## Ta(110) bearing 0.8 terrace Cl per nm², etch step *TaOCl2 + *Cl → TaOCl3(g) (the Ta is an adatom, and takes Cl from the terrace), surface area of 1.23 nm² per cell
r²SCAN+rVV10 results
transition-state Bader charge of the reacting Ta atom: 1.18 e
transition-state Bader charge of the reacting Cl atom: -0.72 e